Calculated properties

Compound & Space group & Theory & Magnetic moment [μB/atom] \\
\hline
KPdAs & #129 & r2SCAN+rVV10 & 0.00 \\
CuFe2S6 & Pmn21 & r2SCAN+rVV10 & 0.00 \\